binary-encounter-Bethe (BEB) theory on G0W0 levels//ωB97X-D3(BJ) predicts that gaseous P(OH)3 (name: trihydroxyphosphine) (remark: not checked against measurements) has an incident electron energy at maximum ionization cross section of 87 eV.